DFT results

1. CdHgOTe [P-4, tetragonal], biaxially strained by +0.75% in the (001) plane: HSE06 hybrid DFT calculated energy band gap 0.00 eV
2. C6H4O4 [P21/c, monoclinic]: DFT-LDA calculated energy band gap 2.49 eV